{"compound": "Ga₃Al₃Sb₂PAs₃", "space_group": "Cm", "system": "+3% uniaxial strain parallel to [100]", "method": "vdW-DF3-opt2", "calculated band gap [eV]": 0.8}
{"compound": "Cu-Mo compound Cu₃Mo₁₃", "space_group": "Amm2", "method": "DFT-r2SCAN", "calculated band gap [eV]": 0.0}